[r2SCAN] SnNiPt2 (P4/mmm): ε2 at 3 eV excluding the intraband (Drude) term = 13, ε2 at 5 eV excluding the intraband (Drude) term = 7.5
[r2SCAN] Zn4RhNi5 (P4/mmm): ε2 at 3 eV excluding the intraband (Drude) term = 8.7, ε2 at 5 eV excluding the intraband (Drude) term = 7.4
[r2SCAN] CaCo2C2 (I4/mmm): ε2 at 0.5 eV excluding the intraband (Drude) term = 17, ε2 at 0.75 eV excluding the intraband (Drude) term = 16, ε2 at 1 eV excluding the intraband (Drude) term = 15, ε2 at 1.25 eV excluding the intraband (Drude) term = 14, ε2 at 1.5 eV excluding the intraband (Drude) term = 13, ε2 at 2 eV excluding the intraband (Drude) term = 19
[r2SCAN] ZnPt2Zr (Pmmn): ε2 at 0.5 eV excluding the intraband (Drude) term = 30, ε2 at 0.75 eV excluding the intraband (Drude) term = 23, ε2 at 1 eV excluding the intraband (Drude) term = 27, ε2 at 1.25 eV excluding the intraband (Drude) term = 30, ε2 at 1.5 eV excluding the intraband (Drude) term = 24, ε2 at 2 eV excluding the intraband (Drude) term = 22
[r2SCAN] InPd6Mg5 (Immm): ε2 at 3 eV excluding the intraband (Drude) term = 5.9, ε2 at 5 eV excluding the intraband (Drude) term = 4.6
[r²SCAN+rVV10] La6As2SeS3 (C2/m): ε2 at 0.5 eV excluding the intraband (Drude) term = 20, ε2 at 0.75 eV excluding the intraband (Drude) term = 4.5, ε2 at 1 eV excluding the intraband (Drude) term = 1.9, ε2 at 1.25 eV excluding the intraband (Drude) term = 1.2, ε2 at 1.5 eV excluding the intraband (Drude) term = 0.91, ε2 at 2 eV excluding the intraband (Drude) term = 1.3
[r2SCAN] cubic Laves phase LuAl2 (Fd-3m): ε2 at 3 eV excluding the intraband (Drude) term = 14, ε2 at 5 eV excluding the intraband (Drude) term = 7.8
[r2SCAN] GaCuPdIr (F-43m): ε2 at 3 eV excluding the intraband (Drude) term = 11, ε2 at 5 eV excluding the intraband (Drude) term = 6.0
[r2SCAN] Ba2Ga3Ge (Fmmm): ε2 at 0.5 eV excluding the intraband (Drude) term = 35, ε2 at 0.75 eV excluding the intraband (Drude) term = 17, ε2 at 1 eV excluding the intraband (Drude) term = 11, ε2 at 1.25 eV excluding the intraband (Drude) term = 14, ε2 at 1.5 eV excluding the intraband (Drude) term = 19, ε2 at 2 eV excluding the intraband (Drude) term = 16
[r2SCAN] ordered Ta0.5Nb0.5Pd3 (Pmm2): ε2 at 0.5 eV excluding the intraband (Drude) term = 38, ε2 at 0.75 eV excluding the intraband (Drude) term = 25, ε2 at 1 eV excluding the intraband (Drude) term = 23, ε2 at 1.25 eV excluding the intraband (Drude) term = 24, ε2 at 1.5 eV excluding the intraband (Drude) term = 24, ε2 at 2 eV excluding the intraband (Drude) term = 30
[r2SCAN] V5As (Cmmm): ε2 at 3 eV excluding the intraband (Drude) term = 26, ε2 at 5 eV excluding the intraband (Drude) term = 9.0
[r2SCAN] PtNiW (Imm2): ε2 at 0.5 eV excluding the intraband (Drude) term = 40, ε2 at 0.75 eV excluding the intraband (Drude) term = 36, ε2 at 1 eV excluding the intraband (Drude) term = 33, ε2 at 1.25 eV excluding the intraband (Drude) term = 34, ε2 at 1.5 eV excluding the intraband (Drude) term = 30, ε2 at 2 eV excluding the intraband (Drude) term = 32
[r2SCAN] Ga2Sr3Ge3 (Cmcm): ε2 at 3 eV excluding the intraband (Drude) term = 20, ε2 at 5 eV excluding the intraband (Drude) term = 6.2
[r2SCAN] Cu3Ti2 (P4/nmm): ε2 at 3 eV excluding the intraband (Drude) term = 13, ε2 at 5 eV excluding the intraband (Drude) term = 10
[r²SCAN+rVV10] AuY2Sb4 (P-4m2): ε2 at 3 eV excluding the intraband (Drude) term = 14, ε2 at 5 eV excluding the intraband (Drude) term = 7.7
[r2SCAN] SrLaAl (P63/mmc): ε2 at 0.5 eV excluding the intraband (Drude) term = 37, ε2 at 0.75 eV excluding the intraband (Drude) term = 30, ε2 at 1 eV excluding the intraband (Drude) term = 30, ε2 at 1.25 eV excluding the intraband (Drude) term = 39, ε2 at 1.5 eV excluding the intraband (Drude) term = 27, ε2 at 2 eV excluding the intraband (Drude) term = 18